DFT results

Task: estimate the DFT-PBE result for the Mg2OsH6(111) surface (No. 225) (film thickness 15.3 Å).
Answer: ionization energy 5.2 eV

Task: estimate the PBE+D3(BJ) result for a two-dimensional crystal of InGaSe2 (No. 164) (3-layer) (remark: doubtful).
Answer: ionization energy 5.3 eV

Task: estimate the DFT (LDA) result for the MgZnO2(11-20) surface (No. 166) (film thickness 7.6 Å).
Answer: ionization energy 5.1 eV

Task: estimate the DFT-PBEsol result for the SnGeO4(100) surface (No. 113) (film thickness 4.6 Å).
Answer: ionization energy 8.2 eV

Q: What does DFT (LDA) give for a (0001) film of Si3N4 (about 7 Å thick, with Sb for the outermost N)?
A: The ionization energy is 5.5 eV.

Q: What does rVV10 give for a two-dimensional crystal of GeSb2Se2Te2 (No. 160) (1 monolayer) (remark: doubtful)?
A: The ionization energy is 4.6 eV.

Q: What does PBE+D3(BJ) give for a two-dimensional crystal of CdInAlS4 (No. 160) (2-layer) (remark: doubtful)?
A: The ionization energy is 5.0 eV.

Task: estimate the DFT-PBE result for a sheet of NiIBr (remark: doubtful).
Answer: ionization energy 5.0 eV

Q: What does DFT (LDA) give for a two-dimensional crystal of In2TeSe (No. 160) (2-layer) (remark: doubtful)?
A: The ionization energy is 5.8 eV.

Q: What does DFT (r2SCAN) give for the ilmenite cadmium metatitanate(10-11) surface (No. 148) (film thickness 17.3 Å)?
A: The ionization energy is 6.4 eV.

Q: What does DFT-PBE give for the (110) surface of zinc-blende TiC (F-43m) (10.0 Å film)?
A: The ionization energy is 3.6 eV.

Task: estimate the DFT-PBE result for the Al5InP6(010) surface (No. 8) (film thickness 17.6 Å).
Answer: ionization energy 5.6 eV

Q: What does r2SCAN+D3(BJ) give for a sheet of Sn3Se4S2 (P-1) (2 layers)?
A: The ionization energy is 6.5 eV.

Task: estimate the PW91 result for a neutral Se-on-W antisite (Se_W) (next to 4 S and 2 Se) in a sheet of W2MoS4Se2 (27-atom supercell) (remark: doubtful).
Answer: ionization energy 5.3 eV

Q: What does DFT-PBE give for the (11-20) surface of NaBiS2 (R-3m) (8.1 Å film)?
A: The ionization energy is 4.8 eV.

Q: What does vdW-DF-cx give for the AlBNSb(11-20) surface (No. 156) (film thickness 3.4 Å)?
A: The ionization energy is 4.9 eV.

Q: What does HSE06@PBE give for a (100) film of Ga2O3 (about 12 Å thick, with Al for the outermost Ga)?
A: The ionization energy is 8.1 eV.

Task: estimate the DFT-PBE result for the (001) surface of monoclinic HfO2 (P21/c) (7.8 Å film) (remark: doubtful: the cells may differ in a second way, such as a distortion that only some of them made, so their differences needn't come from the stated change).
Answer: ionization energy 7.2 eV

Q: What does DFT (r2SCAN) give for the (001) surface of CsI3 (Pnma) (10.1 Å film)?
A: The ionization energy is 6.2 eV.

Q: What does HSE06@PBE give for the boron nitride(110) surface (No. 216) (film thickness 7.7 Å)?
A: The ionization energy is 7.5 eV.

Task: estimate the HSE06@PBE result for the GeSi7(010) surface (No. 35) (H-passivated thin film, t = 14.2 Å).
Answer: ionization energy 4.7 eV

Task: estimate the DFT-PBE result for a two-dimensional crystal of molybdic oxide.
Answer: ionization energy 8.5 eV

Q: What does hybrid DFT (HSE06) give for a two-dimensional crystal of BiIr2NbS8 (No. 31) (1 monolayer) (remark: doubtful)?
A: The ionization energy is 6.3 eV.

Q: What does PBE+D3 give for a (110) slab of zinc tin antimonide (roughly 9 Å in thickness, outermost Sb sites occupied by As)?
A: The ionization energy is 4.7 eV.

Q: What does DFT-PBEsol give for the (110) surface of chalcopyrite CdGeP2 (I-42d) (4.0 Å film)?
A: The ionization energy is 5.7 eV.

Q: What does DFT-PBEsol give for the CdZnSe2(010) surface (No. 8) (film thickness 4.1 Å)?
A: The ionization energy is 6.0 eV.

Q: What does RPBE give for the Zn4S3Te(11-20) surface (No. 156) (film thickness 5.9 Å)?
A: The ionization energy is 5.6 eV.

Task: estimate the DFT (LDA) result for the InAlN2(11-20) surface (No. 160) (film thickness 10.0 Å).
Answer: ionization energy 5.5 eV

Task: estimate the LAK result for the SnSi3(11-20) surface (No. 156) (H-passivated thin film, t = 6.0 Å).
Answer: ionization energy 5.3 eV

Q: What does DFT-PBEsol give for the Al3As2Sb(100) surface (No. 44) (film thickness 6.2 Å)?
A: The ionization energy is 5.2 eV.

Task: estimate the DFT (r2SCAN) result for the chalcopyrite AGS(110) surface (film thickness 10.0 Å).
Answer: ionization energy 6.2 eV

Q: What does DFT (LDA) give for the (11-20) surface of Cs2O (R-3m) (4.3 Å film)?
A: The ionization energy is 1.9 eV.